{"formula": "HfZrO4", "sg": "Pc, monoclinic", "case": "F_O–Y_Zr center, ferroelectric orthorhombic phase with alternating (001) planes of Hf and Zr, q = -1, S = 1/2, at the O site neighboring 1 Hf and 2 Zr at 2.11 Å on average, near-C1 symmetry", "xc": "r2SCAN on HSE06 geometries", "remark": "this charge is never the stable one", "net spin on all the F atoms [electrons]": 0.02, "net spin on all the Hf atoms [electrons]": 0.13, "net spin on all the O atoms [electrons]": 0.28, "net spin on all the Y atoms [electrons]": 0.00, "net spin on all the Zr atoms [electrons]": 0.58}